Within HSE06, LaCoGa6 (space group P4/mmm) is found to have an average DOS within approximately ±0.4 eV of the Fermi level of 0.275 states/eV per atom.